DFT results

According to hybrid DFT (HSE06), monoclinic BiZn4Sb7O16 (space group Pm, no. 6) has a calculated minimum vertical gap between the valence and conduction bands of 3.46 eV.